First-principles data

Al substituting for Ru at the Σ5 (210)[001] symmetric tilt grain boundary in CsCl-type RuAl, one antisite atom per 1.19 nm²
functional: r2SCAN
remark: not checked against measurements
segregation energy from a substitutional site in bulk RuAl (negative if bound) (most stable site): -1.61 eV